Computed values

crystal  symmetry  case  functional  remark  result
H3PO4-promoted aqueous-phase hydrolysis of the Si-O linkage in the Si(OSiH3)2F-OSiH3 cluster representing SiO2  -  3 extra explicit H2O, [etchant] = 1 M, associative pathway  ωB97M-V/C-PCM//B3LYP-D4  this method missed its lab check  Gibbs energy barrier at 25 °C (largest rise from the reactants or any minimum reached first) 77.4 kJ/mol; log10 of the Eyring rate per bond in s⁻¹ (25 °C, 1 mol/L of etchant) -0.8
wurtzite CdSe  -  interstitial Zn  DD-RSH-CAM  a further charge may be stable; a lower state may be missing; the guest may have taken a host atom's site; this method missed its lab check  highest stable charge 2 e
thermal ALD of NiSi on Ni/Si-terminated NiSi(111) from NiCp2, then SiH4, then H2  -  doses: 10 Pa for 2 s then 100 Pa for 10 s then 100 Pa for 10 s, with 5 s purges  a mean-field microkinetic model on r2SCAN+rVV10//rev-vdW-DF2 (worse than guessing on published processes)  this model missed its lab check; the model has no sink for the precursor's carbon, so any that stays limits growth; no growth of NiSi, with solid SiC favoured; that may be false, as this functional puts deposition too far uphill; not yet steady  net Ni growth per cycle (200 °C) 0.00 atoms/nm²; net Si growth per cycle (200 °C) 0.00 atoms/nm²
aqueous oxidation of the Si-Si bond of Si(OH)3-SiH2BH3⁻ (a cluster model of boron-doped silicon) by peracetic acid  -  oxidation by a one-step mechanism, 1 mol dm⁻³ etchant, 3 explicit water molecules added  PBE0-D3(BJ)/SMD//B3LYP-D4  this method missed its lab check; the change with temperature is unreliable  log10 of the Eyring rate per bond in s⁻¹ (80 °C, 1 mol/L of etchant) -0.6
H-passivated Si(100)-2×1 with each dimer atom bonded to one H  -  reaction BCl3 → BCl2* + Cl*, supercell area 1.18 nm², p_gas = 10 Pa  transition-state theory on r2SCAN+rVV10  this method missed its lab check on sticking probabilities; with estimated vibrations  log10 of the prefactor of the reaction from the adsorbed state in s⁻¹ (250 °C) 11.6; log10 of the rate constant of the reaction from the adsorbed state in s⁻¹ (250 °C) -6.9
bimolecular gas-phase exchange CrO2Cl2 + BH3 → CrH(O)2Cl + BH2Cl  -  -  ωB97X-D3(BJ)  -  transition-state entropy at 298 K and 1 bar (relative to the separated reactants, singlet path, step 2 of 2) -153.4 J/(mol K); zero-point contribution to the transition-state enthalpy (relative to the separated reactants, singlet path, step 2 of 2) 13.2 kJ/mol
reaction Ru(C6H6)(chd)* → Ru(chd)* + C6H6* on Ru(0001) precovered with 10.1 H per nm²  -  1.59 nm² cell, chd: 1,3-cyclohexadiene  harmonic transition-state theory on rev-vdW-DF2  this method missed its lab check on clean surfaces' barriers; the search may have missed a lower arrangement of the layer; the path may rise further; only an estimate, as no saddle converged; may be too fast, as any rise to the separated fragments isn't counted  log10 of the forward rate constant in s⁻¹ (200 °C) 4.4; log10 of the forward rate constant in s⁻¹ (300 °C) 5.7; log10 of the forward rate constant in s⁻¹ (400 °C) 6.6
amorphous indium gallium zinc oxide with an atomic ratio of In:Ga:Zn = 10:1:1  -  In atom (bonded to 5 O at 2.10 to 2.18 Å) (the highest in coupling of 3 such), sample 2, generated by quenching, no defect introduced  HSE06 on r2SCAN geometries  such values missed their lab check, which had only other elements; a learned potential made the glass  quadrupole coupling C_Q of ¹¹⁵In 193 MHz
MoN  Pnma  Al on Mo's site  RPBE on r2SCAN geometries  not checked against measurements; the perfect host can distort, which makes this less sure  solution energy (against bulk Al and bulk Mo) -0.35 eV
reaction Al(iPr-amd)I2* → AlI2* + iPr-amd* on Al-terminated θ-CuAl2(001)  -  iPr-amd: N,N'-diisopropylacetamidinate  rev-vdW-DF2  this method puts whole depositions too far uphill  reaction energy (each species adsorbed separately) -0.38 eV
gas-phase reaction Mo(iPr)Cl5 → MoCl5 + iPr  -  -  ωB97M-V//PBE0-D3(BJ)  unsure, as CCSD(T) disagrees  bond dissociation enthalpy at 298 K 49.5 kJ/mol; Gibbs energy of reaction at 298 K and 1 bar -11 kJ/mol; Gibbs energy of reaction at 500 K and 1 bar -52 kJ/mol; Gibbs energy of reaction at 700 K and 1 bar -91 kJ/mol
gaseous HfClBr⁺  -  doublet, cation of: bromochlorohafnium  ωB97X-D3(BJ)  -  harmonic wavenumber (mode 1 of 3 in ascending order) 85 cm-1; harmonic wavenumber (mode 2 of 3 in ascending order) 315 cm-1; harmonic wavenumber (mode 3 of 3 in ascending order) 453 cm-1
amorphous InGaZnO4 of low density (5.53 g/cm³)  -  O atom (neighbours Ga at 1.84 Å (which has 4 O), In at 2.09 Å (5 O), In at 2.10 Å (4 O)), defect-free, quenched sample 3  HSE06 ΔSCF on r2SCAN geometries  not checked against measurements; a learned potential made the glass  core-level O 1s binding-energy shift (relative to its element's mean in the defect-free film) 0.52 eV
the gas-phase dissociative electron attachment e⁻ + IrFCl3 → IrFCl2 + Cl⁻  -  -  B2GP-PLYP-D3(BJ)//ωB97X-D3(BJ)  not checked against measurements  thermochemical threshold energy at 0 K -1.08 eV
gas-phase dissociation W(SiMe3)F5 → WF5 + SiMe3  -  -  ωB97M-V//ωB97X-D3(BJ)  not checked against measurements  bond dissociation energy at 0 K 1.96 eV
2-butyne adsorbed on bare Cu(111)  -  coverage 1.14 per nm², intact  vdW-DF2  -  shortest bond from adsorbate C to surface Cu 2.14 Å